DFT results

Task: estimate the RPBE//r²SCAN+rVV10 result for the etch reaction CuCl(s) + NH3(g) → CuCl(NH3)(g) of bulk CuCl (F-43m) (remark: only r2SCAN+rVV10 has a lab check's verdict).
Answer: overall reaction energy per atom removed -0.31 eV